First-principles data

We ran MACE-MPA-0+D3(BJ) (machine-learned potential) on Te2Se (space group No. 186) (uniaxial strain ∥ [0001]: -1.5%) (remark: doubtful: it relaxed to a cell whose proportions differ from the given one's by over 8%) and found that its ΔE vs. the undeformed cell is 0.414 meV/atom and its uniaxial tensile stress (negative in compression) is -0.301 GPa.
We ran SG4 on TlNO2 (space group P3121) (+1.2% biaxial strain in the (0001) plane) and found that its ΔE vs. the undeformed cell is 0.199 meV/atom and its average in-plane stress (tensile positive) is 0.444 GPa.
When NaScS2 (space group R-3m) (+1.5% uniaxial strain along [11-20]) is calculated with optPBE-vdW, the ΔE vs. the undeformed cell is 1.330 meV/atom and the uniaxial tensile stress (negative in compression) is 1.517 GPa.
When In3AlGaPAs4 (space group No. 5) ((100)-plane biaxial strain: -1.5%) is calculated with PBEsol, the ΔE vs. the undeformed cell is 3.500 meV/atom and the average in-plane stress (tensile positive) is -1.416 GPa.
When Cd2Be4Se3Te3 (space group No. 156) (under biaxial strain of +2.4% in the (0001) plane, other dimensions fixed) is calculated with GAM, the ΔE vs. the undeformed cell is 7.873 meV/atom and the average in-plane stress (tensile positive) is 2.210 GPa.
When C10H14MgN4O8 (space group No. 2) ((001)-plane biaxial strain: -0.75%) is calculated with SevenNet-l3i5+D3(BJ) (machine-learned potential), the ΔE vs. the undeformed cell is 0.092 meV/atom and the average in-plane stress (tensile positive) is -0.206 GPa.
We ran PBEsol on TaAs (space group No. 109) (uniaxial strain ∥ [100]: -1%) and found that its ΔE vs. the undeformed cell is 0.946 meV/atom and its uniaxial tensile stress (negative in compression) is -1.726 GPa.
When CoNi5O8 (space group No. 216) ((111)-plane biaxial strain: +1%) is calculated with CHGNet 0.3.0 (machine-learned potential), the ΔE vs. the undeformed cell is 0.898 meV/atom and the average in-plane stress (tensile positive) is 1.300 GPa.
When LaPd2Al2 (space group P4/nmm) (+1% biaxial strain in the (001) plane) is calculated with PET-OMAD-S (machine-learned potential), the ΔE vs. the undeformed cell is 1.016 meV/atom and the average in-plane stress (tensile positive) is 0.813 GPa.
When Sn2TiO4 (space group No. 135) ((001)-plane biaxial strain: +1.5%) is calculated with PET-OMat-S (machine-learned potential), the ΔE vs. the undeformed cell is 2.191 meV/atom and the average in-plane stress (tensile positive) is 1.343 GPa.
When NbCr3Al2C2 (space group No. 156) ((0001)-plane biaxial strain: -3%) is calculated with r2SCAN, the ΔE vs. the undeformed cell is 27.64 meV/atom and the average in-plane stress (tensile positive) is -13.00 GPa.
We ran MACE-MPA-0 (machine-learned potential) on MnRu4Pb3 (space group I4/mmm) (+0.8% biaxial strain in the (001) plane) and found that its ΔE vs. the undeformed cell is 1.632 meV/atom and its average in-plane stress (tensile positive) is 1.893 GPa.
When MgZn5Se2Te4 (space group No. 156) (uniaxial strain ∥ [1-100]: +2.25%) is calculated with PBEsol, the ΔE vs. the undeformed cell is 2.396 meV/atom and the uniaxial tensile stress (negative in compression) is 1.340 GPa.
When In3GaAs4 (space group Amm2) (+4.5% biaxial strain in the (001) plane, other dimensions held) is calculated with r2SCAN50, the ΔE vs. the undeformed cell is 55.29 meV/atom and the average in-plane stress (tensile positive) is 6.337 GPa.
When RbNa5As2 (space group No. 71) ((010)-plane biaxial strain: -1%) is calculated with PBEsol, the ΔE vs. the undeformed cell is 1.008 meV/atom and the average in-plane stress (tensile positive) is -0.368 GPa.
We ran SevenNet-l3i5 (machine-learned potential) on SiO2 (space group No. 182) (ε = -2.4% along [11-20], all other strain components zero) (remark: doubtful: the cells may differ in a second way, such as a distortion that only some of them made, so their differences needn't come from the stated change) and found that its ΔE vs. the undeformed cell is 1.493 meV/atom and its uniaxial tensile stress (negative in compression) is -1.286 GPa.
When CaCoNi2Ga4 (space group No. 166) ((10-10)-plane biaxial strain: -0.75%) is calculated with MACE-MPA-0 (machine-learned potential), the ΔE vs. the undeformed cell is 0.735 meV/atom and the average in-plane stress (tensile positive) is -0.986 GPa.
When Si5Ge3Sn2 (space group No. 8) (uniaxial strain ∥ [001]: +0.75%) is calculated with GFN1-xTB (tight binding), the ΔE vs. the undeformed cell is 0.487 meV/atom and the uniaxial tensile stress (negative in compression) is 0.849 GPa.
When GeSb2Te4 (space group No. 160) (under +2.25% shear between [1-100] and [0001]) is calculated with rev-vdW-DF2, the ΔE vs. the undeformed cell is 0.682 meV/atom and the shear stress τ is 0.323 GPa.
We ran PBEsol on Ti5Al (space group No. 65) (under biaxial strain of +1.6% in the (001) plane, other dimensions fixed) and found that its ΔE vs. the undeformed cell is 6.467 meV/atom and its average in-plane stress (tensile positive) is 3.873 GPa.
We ran PET-OMAD-S+D3(BJ) (machine-learned potential) on TaP (space group No. 109) (ε = +2% along [001], all other strain components zero) and found that its ΔE vs. the undeformed cell is 5.122 meV/atom and its uniaxial tensile stress (negative in compression) is 5.415 GPa.
We ran PBEsol on Y2Cu2In (space group No. 127) (uniaxial strain ∥ [110]: +2.4%) (remark: doubtful) and found that its ΔE vs. the undeformed cell is 2.799 meV/atom.
When Li4UO5 (space group No. 87) ((001)-plane biaxial strain: +2.25%) is calculated with rev-vdW-DF2, the ΔE vs. the undeformed cell is 3.980 meV/atom and the average in-plane stress (tensile positive) is 3.015 GPa.
We ran MACE-MPA-0 (machine-learned potential) on RuCo2Ni2Si10 (space group No. 160) (under biaxial strain of -3.6% in the (0001) plane, other dimensions fixed) and found that its ΔE vs. the undeformed cell is 46.63 meV/atom and its average in-plane stress (tensile positive) is -16.63 GPa.
When Mn4CoAl5 (space group No. 123) ((001)-plane biaxial strain: +0.5%) is calculated with PET-OMat-S (machine-learned potential), the ΔE vs. the undeformed cell is 0.455 meV/atom and the average in-plane stress (tensile positive) is 1.111 GPa.
When CdNb2O6 (space group C2/m) (-3.6% biaxial strain in the (001) plane) is calculated with LDA, the ΔE vs. the undeformed cell is 25.23 meV/atom and the average in-plane stress (tensile positive) is -8.674 GPa.
We ran MEAM (force field) on C4Si (space group No. 160) (uniaxial strain ∥ [0001]: +1.2%) and found that its ΔE vs. the undeformed cell is 1.920 meV/atom and its uniaxial tensile stress (negative in compression) is 7.475 GPa.
We ran PET-MAD-S 1.6 (machine-learned potential) on Cd2HgZnTe4 (space group Cm) (+3% shear strain between [001] and [010]) and found that its ΔE vs. the undeformed cell is 1.419 meV/atom and its shear stress τ is 0.484 GPa.
We ran r2SCAN on Ga2STe2 (space group No. 44) ((100)-plane biaxial strain: -1.5%) and found that its ΔE vs. the undeformed cell is 3.511 meV/atom and its average in-plane stress (tensile positive) is -1.210 GPa.
When Cu4Ge2TeSSe4 (space group Cm) (-1% biaxial strain in the (010) plane) is calculated with PET-OMat-S (machine-learned potential), the ΔE vs. the undeformed cell is 1.461 meV/atom and the average in-plane stress (tensile positive) is -1.023 GPa.
We ran PBEsol on BaHfSb2O8 (space group No. 12) ((001)-plane biaxial strain: +0.75%) and found that its ΔE vs. the undeformed cell is 0.368 meV/atom and its average in-plane stress (tensile positive) is 0.700 GPa.
When Al2Ga2N3As (space group No. 156) (uniaxial strain ∥ [0001]: -3.6%) is calculated with PET-OMat-S (machine-learned potential), the ΔE vs. the undeformed cell is 12.49 meV/atom and the uniaxial tensile stress (negative in compression) is -8.184 GPa.